| Crystal | Symmetry | System | Functional | Theoretical minimum vertical band gap [eV] | experiment |
|---|---|---|---|---|---|
| 2H-SnS2 | P-3m1 | - | PBE+D3 | 1.288 | smallest direct gap = 2.88 eV (CdI2 type (C6), direct transition, optical absorption) |
| zinc-blende ZnSe | - | under an applied pressure of 2 GPa | GW (G0W0 from PBE) | 2.532 | ZnSe (F-43m) at ambient pressure: band gap = 2.8 eV (bulk) |